Calculated properties

When the band of the bend of OH bonded to Si (mixed with the Si-O stretch of OH bonded to Si; motion of the slab's own bonds; 4 modes per cell) at the reacting site before the step O-H* + HfCp2Cl2 → O-Hf(C5H5)2Cl* + HCl on low-cristobalite SiO2(101) (single-silanol coverage: 4.9 nm⁻²) (simulation cell of 1.6 nm²) is calculated with r2SCAN+rVV10, the contrib. of named motion to band is 61 %.